First-principles data

4H-carborundum (P63mc), sulfur-for-silicon substitution (SSi), most favourable atomic arrangement for each defect charge by HSE06 (remark: the same atoms are lower as another defect; not checked against measurements) -> ΔE^f (q = +1, EF = Ev, hydrostatic, ΔV/V0 = -1.5%) 31 meV, ΔE^f (q = +1, EF = Ev, hydrostatic, ΔV/V0 = +1.5%) -36 meV, ΔE_form (+2% biaxial strain, (001) plane, q = +1, EF at VBM) -117 meV, strain-induced shift in formation energy for the lowest-energy defect orientation, uniaxial stress along [100], -1% strain, q = +1, EF = E_VBM 37 meV, strain-induced shift in formation energy for the lowest-energy defect orientation, uniaxial stress along [100], +1% strain, q = +1, EF = E_VBM -38 meV
a-Al2O3 slab with 7.2 surface OH per nm², reaction OH* + tBuCOOH → O2CtBu* + H2O (tBuCOOH = pivalic acid), lateral cell area 1.11 nm², under 10 Pa of gas by transition-state theory on HSE06-D3(BJ)//r2SCAN+rVV10 (remark: r2SCAN+rVV10 missed its lab check on sticking probabilities; includes a surface proton's move; one patch of a glass that a learned potential made; the slab has a lower form; with estimated vibrations) -> base-10 logarithm of the unimolecular rate constant from the adsorbed state in s⁻¹ at 250 °C 8.8
polar orthorhombic (Pca21) HfO2 with Ta on 6.25% of the cation sites and N on 3.12% of the anion sites, stress-free, one quasi-random Hf30Ta2O62N2 cell by r2SCAN+rVV10 -> orientationally averaged static dielectric constant, clamped cell 21.9, static dielectric tensor component ε11 at fixed strain, with 1 along the long axis a 19.2, ε22(0), electronic plus ionic, at fixed strain 23.6, εc at fixed strain (static, polar axis) 22.8
Mo(110), with half a layer of O in threefold hollows (2×1), C atom (bonded to H, N and C; one of 2 alike) of intact adsorbed pyridine, coverage 0.89 per nm² by r2SCAN ΔSCF on r2SCAN+rVV10 geometries (remark: its lab check passed, but had no case like this) -> C 1s core-level binding energy (CLBE, Fermi-level reference, aligned to one measured peak) 285.13 eV
slab model of the orthorhombic Pca21 HfO2 (110) surface (free-standing, 8 cation layers), polarization along c, H2O adsorbed on both sides, 2 per side per 36 Å² surface cell by one-shot HSE06 on r2SCAN+rVV10 orbitals and geometries (remark: not checked against measurements; sensitive to the arrangement of H; the k-mesh can miss a band edge) -> electron affinity (EA) based on the bulk conduction band edge, averaged over the top and bottom surfaces 1.25 eV
Nb_Pt point defect in suspended monolayer 1T-PtSe2 by HSE06 (remark: the spin is unsure; may be a broken-symmetry spin state; such sites, shapes and spins missed their lab check) -> total magnetic moment (spin only) in charge state -1 0.0 Bohr magnetons
Pd3Be (Cmcm), DFT-r2SCAN optimised structure, a0 < c0 < b0 by HSE06 -> ρλ along the a axis at constant λ 9.80 ×10⁻¹⁶ Ω m², product of bulk resistivity and electron mean free path for current along b, with constant mean free path 12.5 ×10⁻¹⁶ Ω m², ρλ along the c axis at constant λ 14.5 ×10⁻¹⁶ Ω m², ρ·λ (constant-MFP model, with ρ taken as 3/Tr σ) 12.0 ×10⁻¹⁶ Ω m²
the gas-phase silylation TaF5 + SiH2Cl2 → Ta(SiHCl2)F4 + HF by ωB97X-D3(BJ) -> r(H–F) for the bond formed in the second product 0.93 angstrom, BO_Mayer(H–F) of the new bond in product 2 0.97
gaseous chlorodimethylaluminium dimer ([AlMe2Cl]2), Al atom (bonded to 2 C and 2 Cl; one of 2 alike), single molecule in vacuum by PBEsol ΔSCF on r2SCAN+rVV10 geometries (remark: its lab check passed, but lacked some of these elements; its calibration, in a metal, may not carry over) -> Al 2p3/2 binding energy (referenced to the vacuum level, calibrated to one measured line) 79.93 eV
cubic rocksalt (B1) Ga0.75Sc0.25N with 12.5% gadolinium substitution on the cation sublattice, zero stress, one Ga30Sc12Gd6N48 special quasirandom structure (SQS) by r2SCAN+rVV10 (remark: not checked against measurements) -> a-axis lattice parameter 4.445 angstrom
ZrPtAl (P-62m), r2SCAN lattice parameters and atomic positions by r2SCAN + Boltzmann transport with a constant mean free path (remark: this method missed its lab check; so anisotropic that a polycrystal's value can lie far from the mean) -> initial slope dρ_H/dB of the ordinary Hall resistivity for B ∥ a at 295 K (negative if electron-like) 5.37 ×10⁻¹⁰ m³/C, normal Hall coefficient at 295 K in a weak magnetic field parallel to c (negative for n-type conduction) 8.47 ×10⁻¹⁰ m³/C, ordinary Hall effect (OHE) coefficient averaged over orientations at 295 K (weak field, negative for electrons) 6.40 ×10⁻¹⁰ m³/C
reaction MnBr(CO)2(g) + e⁻ → Mn(CO)2⁺(g) + Br⁻(g) + e⁻ by PBE0-D3(BJ)//ωB97X-D3(BJ) (remark: not checked against measurements) -> thermodynamic threshold energy at 0 K 6.96 eV
inward diffusion of C at the Ru(0001) surface, 1.7 C atoms/nm², from its most stable site up to 2.15 Å deep to that 2.15 to 4.3 Å deep by BEEF-vdW on rescaled rev-vdW-DF2 geometries -> zero-point-exclusive overall barrier height 2.34 eV
N on O's site near the interface of amorphous SiO2 on amorphous InGaZnO4 (model 2), 6.4 Å into the amorphous InGaZnO4 from interface 1 by TASK (remark: one site in one model; the glass itself may hold the carrier; includes a wider rearrangement of the stack; an unsure charge correction; the same calculation in HSE06 missed its lab check) -> +4/-1 CTL referenced to the VBM of amorphous InGaZnO4 0.70 eV
gaseous GeMe(SiH3), name: methyl(silyl)germanium by r2SCAN-D4//ωB97X-D3(BJ) (remark: not checked against measurements) -> IE_v 8.12 eV, adiabatic ionization energy 7.60 eV, vertical first electron affinity 1.31 eV, adiabatic EA 1.49 eV, vertical detachment energy of the anion 1.56 eV
gaseous PbCl2, name: lead dichloride by ωB97X-D3(BJ) -> zero-point vibrational energy 0.048 eV
breaking of the Si-O bond in a cluster model of SiO2, SiF3-OSi(OH)2F, on reaction with HF in the aqueous phase, explicit solvation by 3 further H2O, 1 mol dm⁻³ etchant, by an associative mechanism by LC-ωPBE-D3(BJ)/SMD//B3LYP-D4 (remark: this method missed its lab check) -> free energy of activation ΔG_act (25 °C, max. rise from reactants or any prior minimum) 24.0 kJ/mol, lg(k/s⁻¹) per bond from Eyring theory at 25 °C and c(etchant) = 1 mol/L 8.6
MoOCl4 on Si(100)-(2×1) where every dimer carries one OH on one atom and one H on the other, the OH always on the same side of the row, adsorbed without dissociation, 0.85/nm² by HSE06-D3//r2SCAN+rVV10 (remark: not checked against measurements; the program warned about an electronic state; the gap nearly closes, so it's sensitive to the cell and method; at best metastable, as a reacted form is lower in r2SCAN+rVV10) -> adsorption energy E_ads (negative = exothermic) -1.29 eV
interstitial H in a non-crystalline In-Ga-Zn mixed oxide (In:Ga:Zn = 5:1:3 by moles of metal), realization no. 1 of the 168-atom cell, electron chemical potential at the CBM, atomic reference ½H2 by DD-PBE0 (remark: a learned potential made the glass; the activation energy is too high, to judge by measurements) -> sum of the lowest formation energy and the long-range migration barrier, charge +1 0.31 eV
dissociative electron attachment to gas-phase TaClBr2 yielding Br⁻ and TaClBr by r2SCAN-D4//ωB97X-D3(BJ) (remark: not checked against measurements; a ground state's spin is unsure) -> thermodynamic threshold energy at 0 K 0.84 eV
gas-phase reaction EtCpH → cyclo[C(CHCH3)CHCHCHCH] + H2, EtCpH: 1-ethylcyclopentadiene by CCSD(T)//PBE0-D3(BJ) (remark: the same calculation in ωB97M-V missed its lab check on main-group barriers) -> Eyring activation enthalpy at 298 K (single step) 408.7 kJ/mol
the gas-phase dissociative electron attachment e⁻ + Mo(CO)5(OH2) → Mo(CO)5⁻ + H2O by B2GP-PLYP-D3(BJ)//ωB97X-D3(BJ) (remark: not checked against measurements) -> thermodynamic threshold energy at 0 K -1.13 eV
bixbyite In2O3 (Ia-3), Pd on In's site, in its lowest form at each charge by DD-r2SCAN (remark: the supercell may bias an open shell's anisotropy; not checked against measurements) -> lowest (most negative or least positive) strain derivative of the formation energy among defect orientations, (001) biaxial tension, q = 0 4 meV/%, largest (most positive or least negative) strain derivative of the formation energy among defect orientations, (001) biaxial tension, q = 0 61 meV/%, dE_f/dε for uniaxial stress ∥ [110] (ε > 0 in tension, q = 0, min. over orientations) -9 meV/%, maximum ∂E_form/∂ε over orientations, uniaxial tension along [110] with lateral relaxation, charge state 0 48 meV/%
polar orthorhombic (Pca21) HfO2 with Ce on 6.25% of the cation sites, (001) film at -3% biaxial strain, one quasi-random Hf30Ce2O64 cell, uniform polarization reversal with the polar and spacer layers swapping roles by LDA (remark: the same calculation in r2SCAN+rVV10 missed its lab check; real films switch at far lower fields) -> intrinsic coercive field from max. dE/dP along the path, forward switching 16.3 MV/cm, Ec,int from the path's maximum slope, backward direction 16.4 MV/cm